DFT results

r2SCAN+U gives yttrium bismuth iron oxide (YBiFe2O6) (#146) a rms displacement along one axis at 0 K (Y) of 0.038 Å, a rms displacement along one axis at 0 K (Bi) of 0.031 Å, a rms displacement along one axis at 0 K (Fe) of 0.039 Å and a rms displacement along one axis at 0 K (O) of 0.057 Å.
r2SCAN+rVV10 gives barium indium phosphide (BaIn2P2) (#11) a rms displacement along one axis at 0 K (Ba) of 0.041 Å, a rms displacement along one axis at 0 K (In) of 0.040 Å and a rms displacement along one axis at 0 K (P) of 0.052 Å.
r²SCAN predicts that Ba2NF (R-3m) has a rms displacement along one axis at 0 K (Ba) of 0.041 Å, a rms displacement along one axis at 0 K (N) of 0.078 Å and a rms displacement along one axis at 0 K (F) of 0.083 Å.
r²SCAN predicts that Na2Zn(SeO4)2·2H2O (P-1) has a rms displacement along one axis at 0 K (Na) of 0.074 Å, a rms displacement along one axis at 0 K (Zn) of 0.047 Å, a rms displacement along one axis at 0 K (H) of 0.133 Å, a rms displacement along one axis at 0 K (Se) of 0.038 Å and a rms displacement along one axis at 0 K (O) of 0.065 Å.
r2SCAN+rVV10 gives silver magnesium indium telluride (AgMg2InTe4) (#121) a rms displacement along one axis at 0 K (Ag) of 0.054 Å, a rms displacement along one axis at 0 K (Mg) of 0.064 Å, a rms displacement along one axis at 0 K (In) of 0.044 Å and a rms displacement along one axis at 0 K (Te) of 0.044 Å.
r²SCAN predicts that Cs2HfGe3O9 (#176) has a rms displacement along one axis at 0 K (Cs) of 0.046 Å, a rms displacement along one axis at 0 K (Hf) of 0.030 Å, a rms displacement along one axis at 0 K (Ge) of 0.036 Å and a rms displacement along one axis at 0 K (O) of 0.064 Å.
r2SCAN+U predicts that praseodymium copper iron oxide (PrCu3Fe4O12) (#204) has a rms displacement along one axis at 0 K (Pr) of 0.031 Å, a rms displacement along one axis at 0 K (Cu) of 0.036 Å, a rms displacement along one axis at 0 K (Fe) of 0.038 Å and a rms displacement along one axis at 0 K (O) of 0.053 Å.
r²SCAN predicts that Ca4SiN4 (P21/c) has a rms displacement along one axis at 0 K (Ca) of 0.048 Å, a rms displacement along one axis at 0 K (Si) of 0.042 Å and a rms displacement along one axis at 0 K (N) of 0.058 Å.
r2SCAN+rVV10 gives manganese platinum selenide (Mn2PtSe6) (#12) a rms displacement along one axis at 0 K (Mn) of 0.043 Å, a rms displacement along one axis at 0 K (Pt) of 0.030 Å and a rms displacement along one axis at 0 K (Se) of 0.042 Å.
r²SCAN gives Sr7H12Br2 (#174) a rms displacement along one axis at 0 K (Sr) of 0.043 Å, a rms displacement along one axis at 0 K (H) of 0.148 Å and a rms displacement along one axis at 0 K (Br) of 0.047 Å.
r²SCAN predicts that Zr5C4N (#166) has a rms displacement along one axis at 0 K (Zr) of 0.031 Å, a rms displacement along one axis at 0 K (C) of 0.052 Å and a rms displacement along one axis at 0 K (N) of 0.054 Å.
r2SCAN+U gives barium manganese oxide (Ba4Mn2O7) (#64) a rms displacement along one axis at 0 K (Ba) of 0.035 Å, a rms displacement along one axis at 0 K (Mn) of 0.037 Å and a rms displacement along one axis at 0 K (O) of 0.061 Å.
r²SCAN gives palladium chromium tin oxide (PdCrSnO6) (#102) a rms displacement along one axis at 0 K (Pd) of 0.028 Å, a rms displacement along one axis at 0 K (Cr) of 0.036 Å, a rms displacement along one axis at 0 K (Sn) of 0.030 Å and a rms displacement along one axis at 0 K (O) of 0.053 Å.
r2SCAN+U predicts that BaV2(P2O7)2 (#2) has a rms displacement along one axis at 0 K (Ba) of 0.042 Å, a rms displacement along one axis at 0 K (V) of 0.038 Å, a rms displacement along one axis at 0 K (P) of 0.040 Å and a rms displacement along one axis at 0 K (O) of 0.058 Å.
r²SCAN predicts that BaPdO2 (Cmcm) has a rms displacement along one axis at 0 K (Ba) of 0.037 Å, a rms displacement along one axis at 0 K (Pd) of 0.035 Å and a rms displacement along one axis at 0 K (O) of 0.060 Å.
r²SCAN gives normal spinel dilithium tetrachlorozincate a rms displacement along one axis at 0 K (Li) of 0.107 Å, a rms displacement along one axis at 0 K (Zn) of 0.050 Å and a rms displacement along one axis at 0 K (Cl) of 0.060 Å.
r2SCAN+U predicts that titanium tungsten oxide (Ti2WO6) (#12) has a rms displacement along one axis at 0 K (Ti) of 0.042 Å, a rms displacement along one axis at 0 K (W) of 0.026 Å and a rms displacement along one axis at 0 K (O) of 0.052 Å.
r²SCAN predicts that barium calcium ruthenium oxide (BaCaRu2O8) (#148) has a rms displacement along one axis at 0 K (Ba) of 0.047 Å, a rms displacement along one axis at 0 K (Ca) of 0.054 Å, a rms displacement along one axis at 0 K (Ru) of 0.041 Å and a rms displacement along one axis at 0 K (O) of 0.070 Å.
r²SCAN gives Co3InSnS2 (R-3m) a rms displacement along one axis at 0 K (Co) of 0.040 Å, a rms displacement along one axis at 0 K (In) of 0.039 Å, a rms displacement along one axis at 0 K (Sn) of 0.039 Å and a rms displacement along one axis at 0 K (S) of 0.045 Å.
r²SCAN gives Sr7H12Cl2 (P-6) a rms displacement along one axis at 0 K (Sr) of 0.043 Å, a rms displacement along one axis at 0 K (H) of 0.146 Å and a rms displacement along one axis at 0 K (Cl) of 0.059 Å.
r²SCAN predicts that strontium zirconium titanium oxide (Sr4Zr3TiO12) (#2) has a rms displacement along one axis at 0 K (Sr) of 0.043 Å, a rms displacement along one axis at 0 K (Zr) of 0.032 Å, a rms displacement along one axis at 0 K (Ti) of 0.041 Å and a rms displacement along one axis at 0 K (O) of 0.061 Å.
r2SCAN+rVV10 predicts that barium silver sulfide (Ba3Ag2S4) (#12) has a rms displacement along one axis at 0 K (Ag) of 0.051 Å, a rms displacement along one axis at 0 K (Ba) of 0.040 Å and a rms displacement along one axis at 0 K (S) of 0.055 Å.
r²SCAN predicts that Ni3Sn-type Ti3In has a rms displacement along one axis at 0 K (Ti) of 0.044 Å and a rms displacement along one axis at 0 K (In) of 0.035 Å.
r²SCAN predicts that rubidium potassium holmium fluoride (Rb2KHoF6) (#14) has a rms displacement along one axis at 0 K (Rb) of 0.057 Å, a rms displacement along one axis at 0 K (K) of 0.058 Å, a rms displacement along one axis at 0 K (Ho) of 0.037 Å and a rms displacement along one axis at 0 K (F) of 0.080 Å.